gas-phase reaction AlH2(NCO) → AlH2 + NCO / ωB97M(2)//PBE0-D3(BJ) (remark: not checked against measurements) / bond-breaking enthalpy at 298 K 524.3 kJ mol⁻¹
gas-phase reaction AsMe2Ph → AsMe2 + Ph / ωB97M(2)//PBE0-D3(BJ) (remark: not checked against measurements) / bond-breaking enthalpy at 298 K 326.3 kJ mol⁻¹